First-principles data

Q: What does r2SCAN meta-GGA give for triclinic CaAs3 [P-1]?
A: The formation energy per atom is -0.68 eV atom⁻¹.

Task: estimate the r2SCAN meta-GGA result for CsCu3S3 [Pm-3n].
Answer: formation energy per atom -0.61 eV atom⁻¹